First-principles data

Compound & Functional & Remark & Result \\
\hline
amorphous Sb25Ge10Se55S10 & r2SCAN+rVV10 & a learned potential made the glass & density (d) 4.674 g/cm³; Young's modulus of elasticity 18.5 GPa; average number of nearest neighbors per atom 2.54; bond length (mean) 2.520 Å; ΔEf -0.184 eV/atom \\
a-Zn-In-Ga-O (cation ratio Zn:In:Ga = 66:20:14) & r2SCAN+rVV10 & a learned potential made the glass & density (d) 5.797 g/cm³; Young's modulus of elasticity 97.8 GPa; average cation coordination number 4.41; bond length (mean) 2.010 Å; ΔEf -1.66 eV/atom \\
a-Ge–As–Sb–Te (11 at.% Ge, 39 at.% As, 20 at.% Sb and 30 at.% Te) & r2SCAN+rVV10 & a learned potential made the glass & density (d) 5.466 g/cm³; Young's modulus of elasticity 25.9 GPa; average number of nearest neighbors per atom 2.88; bond length (mean) 2.656 Å; ΔEf 0.0754 eV/atom \\
a-Sn–Ge–Sb–S (8 at.% Sn, 30 at.% Ge, 32 at.% Sb and 30 at.% S) & r2SCAN+rVV10 & a learned potential made the glass & density (d) 4.934 g/cm³; Young's modulus of elasticity 35.6 GPa; average number of nearest neighbors per atom 3.14; bond length (mean) 2.602 Å; ΔEf -0.0559 eV/atom \\